First-principles data

## AgCuO2 in C2/m, (010) surface, 8.5 Å film
DFT-LDA results
electron work function: 4.96 eV

## MgCdZnO3 in Imm2, (100) surface, 10.0 Å film
GGA-PBEsol results
mean NN distance: 1.973 Å
z_max − z_min of the slab's atomic positions: 8.505 Å
minimum interatomic distance: 1.873 Å

## Sb2S3 in C2/m, Bi substituting for S (3-fold site), 1 in 18
revPBE+D3(BJ) results
remark: doubtful: it includes the strain energy of another functional's geometry
substitution energy: 1.27 eV

## rock-salt tantalum(IV) carbide
r²SCAN results
D(E) averaged from about 0.4 eV below to about 0.4 eV above E_F: 0.295 states/eV per atom

## monoclinic Ni2GeSi in P21/m, (0 1 0) face, 10.1 Å film
LDA (VWN) results
calculated E_g: 0.00 eV

## monoclinic MoHfN2O2 in C2/m, (1 1 0) face, 11.2 Å film
r²SCAN results
remark: doubtful: the cells may differ in a second way, such as a distortion that only some of them made, so their differences needn't come from the stated change
surface energy per unit area: 0.60 J m⁻²

## orthorhombic LiK3Ge4 in Pnma
GGA-PBEsol results
unit-cell parameter a: 7.635 Å
lattice constant b: 9.748 Å
c lattice constant: 12.33 Å

## monoclinic AgLiF4 in P21/c, (0 0 1) face, 4.0 Å film
rev-vdW-DF2 results
remark: doubtful: it includes the strain energy of another functional's geometry
surface energy per unit area: 0.34 J m⁻²